Compound	Space group	Case	Functional	Remark	Result
ZnGa2SeS3	No. 1	hole transport	HSE06 + SOC	-	peak thermoelectric power factor per relaxation time at 300 K for a thermopower magnitude of 100 μV/K or more 11 ×10¹⁰ W/(m K² s)
Rb5SiO4(OH)	No. 12	conduction-band electrons	HSE06 + SOC	-	maximum S²σ/τ at 300 K 2.8 ×10¹⁰ W/(m K² s); maximum S²σ/τ at 600 K 7.5 ×10¹⁰ W/(m K² s); maximum S²σ/τ at 900 K 13 ×10¹⁰ W/(m K² s)
Ca2ZnF6	No. 14	conduction-band electrons	HSE06 + SOC	-	maximum S²σ/τ at 300 K 3.2 ×10¹⁰ W/(m K² s); maximum S²σ/τ at 600 K 8.8 ×10¹⁰ W/(m K² s); maximum S²σ/τ at 900 K 16 ×10¹⁰ W/(m K² s)
wollastonite (calcium metasilicate)	No. 2	hole transport	HSE06 + SOC	The holes are so heavy that they may hop rather than move in bands, which the calculation assumes	maximum S²σ/τ at 300 K 4.3 ×10¹⁰ W/(m K² s); maximum S²σ/τ at 600 K 5.7 ×10¹⁰ W/(m K² s); maximum S²σ/τ at 900 K 6.6 ×10¹⁰ W/(m K² s)
Sr2SiO4	Fddd	electrons	r²SCAN + SOC	-	maximum S²σ/τ at 300 K 2.8 ×10¹⁰ W/(m K² s); maximum S²σ/τ at 600 K 7.6 ×10¹⁰ W/(m K² s); maximum S²σ/τ at 900 K 14 ×10¹⁰ W/(m K² s)
CaZnAs	C2/m	electrons	r²SCAN + SOC	The undoped crystal's own electrons and holes change the coefficient by 10 μV/K or more up to 10¹⁸ per cm³ at 600 K and up to 10¹⁹ at 900 K, and the second set's often at heavier doping and lower temperature too. Those values hang on the gap, and on giving electrons and holes the same relaxation time. r2SCAN usually makes a gap too narrow. HSE06 gives these bands a gap of 0.77 eV	peak thermoelectric power factor per relaxation time at 300 K for a thermopower magnitude of 100 μV/K or more 4.5 ×10¹⁰ W/(m K² s)
SrThBr6	No. 51	conduction-band electrons	r²SCAN + SOC	The electrons are so heavy that they may hop rather than move in bands, which the calculation assumes	maximum S²σ/τ at 300 K 2.4 ×10¹⁰ W/(m K² s); maximum S²σ/τ at 600 K 2.1 ×10¹⁰ W/(m K² s); maximum S²σ/τ at 900 K 2.1 ×10¹⁰ W/(m K² s)
half-Heusler HoPtSb	-	conduction-band electrons	r²SCAN + SOC	The undoped crystal's own electrons and holes change the coefficient by 10 μV/K or more up to 10¹⁸ per cm³ at 600 K and up to 10¹⁹ at 900 K, and the second set's often at heavier doping and lower temperature too. Those values hang on the gap, and on giving electrons and holes the same relaxation time. In the DFT code and without spin-orbit coupling, HSE06 gives these bands a gap of 0.74 eV	peak thermoelectric power factor per relaxation time at 300 K for a thermopower magnitude of 100 μV/K or more 21 ×10¹⁰ W/(m K² s)
Ag2HgSiSeS3	Cm	electrons	r²SCAN + SOC	The undoped crystal's own electrons and holes change the coefficient by 10 μV/K or more up to 10¹⁸ per cm³ at 900 K, and the second set's often at heavier doping and lower temperature too. Those values hang on the gap, and on giving electrons and holes the same relaxation time. r2SCAN usually makes a gap too narrow. HSE06 gives these bands a gap of 1.33 eV	peak thermoelectric power factor per relaxation time at 300 K for a thermopower magnitude of 100 μV/K or more 1.7 ×10¹⁰ W/(m K² s); peak thermoelectric power factor per relaxation time at 600 K for a thermopower magnitude of 100 μV/K or more 4.8 ×10¹⁰ W/(m K² s); peak thermoelectric power factor per relaxation time at 900 K for a thermopower magnitude of 100 μV/K or more 21 ×10¹⁰ W/(m K² s)
barium hydride	No. 194	hole transport	r²SCAN + SOC	-	maximum S²σ/τ at 300 K 5.5 ×10¹⁰ W/(m K² s); maximum S²σ/τ at 600 K 13 ×10¹⁰ W/(m K² s); maximum S²σ/τ at 900 K 22 ×10¹⁰ W/(m K² s)
skutterudite IrP3	Im-3	electrons	HSE06 + SOC	-	maximum S²σ/τ at 300 K 25 ×10¹⁰ W/(m K² s); maximum S²σ/τ at 600 K 45 ×10¹⁰ W/(m K² s); maximum S²σ/τ at 900 K 65 ×10¹⁰ W/(m K² s)
MgGaAlTe3Se	No. 1	conduction-band electrons	HSE06 + SOC	-	peak thermoelectric power factor per relaxation time at 300 K for a thermopower magnitude of 100 μV/K or more 4.0 ×10¹⁰ W/(m K² s); peak thermoelectric power factor per relaxation time at 600 K for a thermopower magnitude of 100 μV/K or more 16 ×10¹⁰ W/(m K² s)
YCuHfS4	No. 74	conduction-band electrons	HSE06 + SOC	-	peak thermoelectric power factor per relaxation time at 300 K for a thermopower magnitude of 100 μV/K or more 2.2 ×10¹⁰ W/(m K² s); peak thermoelectric power factor per relaxation time at 600 K for a thermopower magnitude of 100 μV/K or more 6.2 ×10¹⁰ W/(m K² s); peak thermoelectric power factor per relaxation time at 900 K for a thermopower magnitude of 100 μV/K or more 16 ×10¹⁰ W/(m K² s)
Zn3BeS4	No. 121	hole transport	HSE06 + SOC	-	maximum S²σ/τ at 300 K 17 ×10¹⁰ W/(m K² s); maximum S²σ/τ at 600 K 49 ×10¹⁰ W/(m K² s); maximum S²σ/τ at 900 K 86 ×10¹⁰ W/(m K² s)
Mg3Se2S	Immm	electrons	HSE06 + SOC	-	maximum S²σ/τ at 300 K 7.2 ×10¹⁰ W/(m K² s); maximum S²σ/τ at 600 K 20 ×10¹⁰ W/(m K² s); maximum S²σ/τ at 900 K 36 ×10¹⁰ W/(m K² s)
LaYZr2O7	No. 74	hole transport	r²SCAN + SOC	-	maximum S²σ/τ at 300 K 28 ×10¹⁰ W/(m K² s); maximum S²σ/τ at 600 K 34 ×10¹⁰ W/(m K² s); maximum S²σ/τ at 900 K 32 ×10¹⁰ W/(m K² s)
Ag2HfF6	No. 189	hole transport	HSE06 + SOC	The holes are so heavy that they may hop rather than move in bands, which the calculation assumes	maximum S²σ/τ at 300 K 9.3 ×10¹⁰ W/(m K² s); maximum S²σ/τ at 600 K 12 ×10¹⁰ W/(m K² s); maximum S²σ/τ at 900 K 12 ×10¹⁰ W/(m K² s)
La2BiO5	No. 14	hole transport	r²SCAN + SOC	The undoped crystal's own electrons and holes change the coefficient by 10 μV/K or more up to 10²⁰ per cm³ at 300 K, up to 10²⁰ at 600 K and up to 10²¹ at 900 K, and the second set's often at heavier doping and lower temperature too. Those values, of which some even have their sign reversed, hang on the gap, and on giving electrons and holes the same relaxation time. r2SCAN usually makes a gap too narrow. HSE06 gives these bands a gap of 0.11 eV	maximum S²σ/τ at 300 K 7.5 ×10¹⁰ W/(m K² s); maximum S²σ/τ at 600 K 9.0 ×10¹⁰ W/(m K² s); maximum S²σ/τ at 900 K 7.0 ×10¹⁰ W/(m K² s)
chalcopyrite silver indium telluride	-	conduction-band electrons	r²SCAN + SOC	The undoped crystal's own electrons and holes change the coefficient by 10 μV/K or more up to 10¹⁸ per cm³ at 900 K, and the second set's often at heavier doping and lower temperature too. Those values hang on the gap, and on giving electrons and holes the same relaxation time. r2SCAN usually makes a gap too narrow. HSE06 gives these bands a gap of 0.79 eV	maximum S²σ/τ at 300 K 0.88 ×10¹⁰ W/(m K² s); maximum S²σ/τ at 600 K 2.5 ×10¹⁰ W/(m K² s); maximum S²σ/τ at 900 K 7.8 ×10¹⁰ W/(m K² s)
Mg3MoN4	No. 12	conduction-band electrons	HSE06 + SOC	-	maximum S²σ/τ at 300 K 7.2 ×10¹⁰ W/(m K² s); maximum S²σ/τ at 600 K 20 ×10¹⁰ W/(m K² s); maximum S²σ/τ at 900 K 28 ×10¹⁰ W/(m K² s)
Y3Au3Sb4	No. 220	conduction-band electrons	HSE06 + SOC	-	peak thermoelectric power factor per relaxation time at 300 K for a thermopower magnitude of 100 μV/K or more 8.2 ×10¹⁰ W/(m K² s)
C3H8CaNO7P	P21	holes	HSE06 + SOC	The holes are so heavy that they may hop rather than move in bands, which the calculation assumes	maximum S²σ/τ at 300 K 6.7 ×10¹⁰ W/(m K² s); maximum S²σ/τ at 600 K 5.8 ×10¹⁰ W/(m K² s); maximum S²σ/τ at 900 K 5.2 ×10¹⁰ W/(m K² s)
copper selenophosphate	No. 121	conduction-band electrons	HSE06 + SOC	-	maximum S²σ/τ at 300 K 6.1 ×10¹⁰ W/(m K² s); maximum S²σ/τ at 600 K 16 ×10¹⁰ W/(m K² s); maximum S²σ/τ at 900 K 29 ×10¹⁰ W/(m K² s)
bismuth niobate	No. 36	hole transport	r²SCAN + SOC	-	maximum S²σ/τ at 300 K 14 ×10¹⁰ W/(m K² s); maximum S²σ/τ at 600 K 36 ×10¹⁰ W/(m K² s); maximum S²σ/τ at 900 K 45 ×10¹⁰ W/(m K² s)
Sr2AgCuSe2F2	No. 115	hole transport	r²SCAN + SOC	-	maximum S²σ/τ at 300 K 11 ×10¹⁰ W/(m K² s); maximum S²σ/τ at 600 K 25 ×10¹⁰ W/(m K² s); maximum S²σ/τ at 900 K 33 ×10¹⁰ W/(m K² s)
SrCuSF	No. 129	hole transport	HSE06 + SOC	-	maximum S²σ/τ at 300 K 18 ×10¹⁰ W/(m K² s); maximum S²σ/τ at 600 K 32 ×10¹⁰ W/(m K² s); maximum S²σ/τ at 900 K 43 ×10¹⁰ W/(m K² s)
YBS3	No. 14	conduction-band electrons	HSE06 + SOC	-	maximum S²σ/τ at 300 K 11 ×10¹⁰ W/(m K² s); maximum S²σ/τ at 600 K 23 ×10¹⁰ W/(m K² s); maximum S²σ/τ at 900 K 28 ×10¹⁰ W/(m K² s)
digallium pentatelluride	No. 9	hole transport	r²SCAN + SOC	The undoped crystal's own electrons and holes change the coefficient by 10 μV/K or more up to 10¹⁹ per cm³ at 900 K, and the second set's often at heavier doping and lower temperature too. Those values hang on the gap, and on giving electrons and holes the same relaxation time. r2SCAN usually makes a gap too narrow. HSE06 gives these bands a gap of 1.11 eV	maximum S²σ/τ at 300 K 22 ×10¹⁰ W/(m K² s); maximum S²σ/τ at 600 K 35 ×10¹⁰ W/(m K² s); maximum S²σ/τ at 900 K 43 ×10¹⁰ W/(m K² s)
CuAu-ordered copper aluminum diselenide	-	hole transport	HSE06 + SOC	-	peak thermoelectric power factor per relaxation time at 300 K for a thermopower magnitude of 100 μV/K or more 9.2 ×10¹⁰ W/(m K² s)
SrCuSeF	P4/nmm	holes	HSE06 + SOC	-	maximum S²σ/τ at 300 K 10 ×10¹⁰ W/(m K² s); maximum S²σ/τ at 600 K 28 ×10¹⁰ W/(m K² s); maximum S²σ/τ at 900 K 42 ×10¹⁰ W/(m K² s)
MgSi2B12	No. 62	hole transport	HSE06 + SOC	-	maximum S²σ/τ at 300 K 12 ×10¹⁰ W/(m K² s); maximum S²σ/τ at 600 K 24 ×10¹⁰ W/(m K² s); maximum S²σ/τ at 900 K 35 ×10¹⁰ W/(m K² s)
huntite-type dysprosium aluminum borate	-	hole transport	DFT-HSE06	The holes are so heavy that they may hop rather than move in bands, which the calculation assumes	maximum S²σ/τ at 300 K 3.8 ×10¹⁰ W/(m K² s); maximum S²σ/τ at 600 K 6.9 ×10¹⁰ W/(m K² s); maximum S²σ/τ at 900 K 11 ×10¹⁰ W/(m K² s)